First-principles data

According to r²SCAN, the orthorhombic MgGa(001) surface in Cmcm (10.3 Å film) has a vacuum work function of 4.2 eV.
At the PBEsol level, the rhombohedral Ba2PtNi(11-20) surface in R3m (4.3 Å film) shows a vacuum work function of 2.7 eV.
At the HSE06 level, the tetragonal Ca2ScPd3(101) surface in P4/mmm (9.6 Å film) shows a vacuum work function of 3.3 eV.
At the HSE12 level, the (100) surface of Fe5Ga in Cmmm (7.8 Å film) shows a vacuum work function of 4.6 eV.
According to PBEsol, the tetragonal Ba3Cu2O6(101) surface in I4/mmm (3.8 Å film) has a vacuum work function of 4.2 eV.
At the HSE06 level, the cubic TaW2Mo(110) surface in F-43m (11.2 Å film) (remark: doubtful) shows a vacuum work function of 4.8 eV.
According to PBEsol, the orthorhombic Mg3Ga2Al(010) surface in Ibam (21.3 Å film) (remark: doubtful) has a vacuum work function of 3.6 eV.
At the r²SCAN level, the tetragonal Zr5Mo(110) surface in P4/mmm (9.3 Å film) shows a vacuum work function of 4.0 eV.
According to PBEsol, a (100)-oriented film of BaMnCoP2 (about 8 Å thick) has a vacuum work function of 3.7 eV.
According to vdW-DF, the tetragonal Ir3Zn(100) surface in I4/mmm (5.7 Å film) has a vacuum work function of 5.1 eV.
According to r²SCAN+SOC, the trigonal NbW4Mo(11-20) surface in P3m1 (4.5 Å film) has a vacuum work function of 4.6 eV.
At the HSE06 level, the cubic Mg2AuAg(110) surface in Fm-3m (18.5 Å film) shows a vacuum work function of 4.1 eV.
At the TM level, a (101)-oriented film of Hf5AlPb2 (about 7 Å thick, with Bi for the outermost Pb) shows a vacuum work function of 3.7 eV.
At the HSE12 level, the monoclinic MoPAs(110) surface in C2/m (11.8 Å film) shows a vacuum work function of 4.8 eV.
At the r²SCAN+rVV10 level, the orthorhombic Nb5Cr(010) surface in Cmmm (6.7 Å film) shows a vacuum work function of 4.7 eV.
According to HSE06, the tetragonal YPtZnAl2(100) surface in I4mm (8.2 Å film) has a vacuum work function of 4.2 eV.